formula & space group & system & theory & remark & result \\
\hline
ZrVMn & Imma & on the lattice of ZrNbMn & PBEsol & doubtful & net magnetic moment 0.11 μB per atom \\
Fe$_{2}$GeS$_{4}$ & Fd-3m & - & PBEsol & - & volume 15.8 Å³ per atom \\
Zn$_{2}$HgS$_{3}$ & P3m1 & - & PET-MAD-S 1.6 (machine-learned potential) & - & shear modulus (Hill average) 23.89 GPa; Young's modulus (Hill average) 64.07 GPa; elastic constant C11 96.16 GPa; elastic constant C12 50.28 GPa; elastic constant C13 45.38 GPa; elastic constant C33 134.1 GPa \\
MnPtAgGa & F-43m & - & MACE-MPA-0 (machine-learned potential) & - & volume 15.7 Å³ per atom \\